At the PET-MAD, by classical dynamics level, Ti3Nb2Ge3 (P6_3/mcm) (temperature: 1600) shows a mean linear thermal expansion coefficient from 300 to 1600 K by molecular dynamics with a universal interatomic potential of 9.4 ppm/°C.